According to r2SCAN+rVV10, SrCuBi₂ [I4/mmm] has a principal EFG component Vzz at the Sr site of -0.09 ×10²¹ V/m², an EFG asymmetry (Sr) of 0.00, a magnitude of e²qQ/h at the Sr site of 0.659 MHz, a maximum strontium nuclear quadrupole resonance (NQR) frequency of 0.110 MHz, a principal EFG component Vzz at the Cu site of -0.07 ×10²¹ V/m² and an EFG asymmetry (Cu) of 0.00.
At the r²SCAN level, NiRhP6 [C2/m] shows an ωp of 2.22 eV, a Fermi velocity vF (rms) of 2.75 ×10⁵ m/s, a λ × ρ0 of 29.1 ×10⁻¹⁶ Ω m², a lowest Drude plasma frequency of 1.81 eV, a maximum plasma frequency of 2.46 eV and a ρλ along the most favorable axis of 23.0 ×10⁻¹⁶ Ω m².
At the r2SCAN+rVV10 level, K₃Pu₃SbS₈ [R3̄m] shows a magnetization of 0.39 T and a degree of spin polarisation at the Fermi energy of 100 %.
According to r2SCAN+U, LiCuF3 [Cc] has a calculated band gap Eg of 2.94 eV.
According to r²SCAN, La₃Ru₂Cu₄ [C2/m] has a 3d-projected electron count per Cu site in the occupied bands of 9.7 and an occupied Cu 3d band center relative to the Fermi level of -3.21 eV.
At the r2SCAN+rVV10 level, Cs₃AsBr₆ [P2₁/c] shows an E_form of -1.42 eV atom⁻¹.
According to r²SCAN, KCrOsO₆ [P312] has an E_form of -1.59 eV atom⁻¹.
According to r2SCAN+rVV10 shifted to the HSE06 gap, YSe₂Cl₂ [C2/m] has a calculated absorption onset relative to the band gap of 1.23 eV, an E_onset (direct absorption, α = 10/μm) of 2.91 eV, a direct-transition absorption coefficient α(589 nm) of 0.49 per μm and a theoretical maximum power conversion efficiency of a 0.5 μm thick solar cell from direct absorption of 8.4 %.
According to r2SCAN+rVV10, SbICl₄ [P1] has a hole eff. mass (a direction) of 0.16 m_e and a hole effective mass at 6° from the c* axis of 25 m_e.
According to r²SCAN, Ag₂ZnAl [P4/mmm] has a CIE 1976 lightness of 85, a CIELAB a* (+ red, − green) of 0.00, a yellowness (b*) of -1 and a CIELAB chroma C* of 1.
According to r²SCAN, Pt₇Zn₃ [C2/m] has an imaginary part of the interband dielectric function at 3 eV of 15 and an imaginary part of the interband dielectric function at 5 eV of 5.5.
At the r2SCAN+rVV10 level, Sr₄AuSb₂ [R3̄m] shows a DOS at EF with SOC of 0.54 per eV per atom.
According to r²SCAN, Y₂Ni₃CuAl₄ [P4̄m2] (remark: metallic, and in good metals electrons carry most of the heat) has a K/μ of 4.18, a longitudinal acoustic velocity of 5.27 km/s, a sound velocity vT (shear mode) of 2.24 km/s, a mean sound speed of 2.54 km/s, a Debye temperature TD of 297 K and a κL,min of 0.84 W/m·K.
At the r2SCAN+U level, BiCo3O8 [P21] shows an E_hull of 189 meV/atom, a crystallographic density Dx of 6.10 g/cm3 and an E_form (SOC) of -0.837 eV atom⁻¹.
According to r²SCAN, Sr₄AgIn₁₂ [Im3̄m] has a N(EF) of 0.48 per eV per atom.
At the r2SCAN+rVV10 level, RbHg₂I [Cmcm] shows a 4p-projected electron count per Rb site in the occupied bands of 6.0, a rubidium 4p band centre (filled states only, valence band top at zero) of -10.44 eV, a 5d-projected electron count per Hg site in the occupied bands of 10, a mercury 5d band centre (filled states only, valence band top at zero) of -5.68 eV, a 5p-projected electron count per I site in the occupied bands of 5.7 and an iodine 5p band centre (filled states only, valence band top at zero) of -1.46 eV.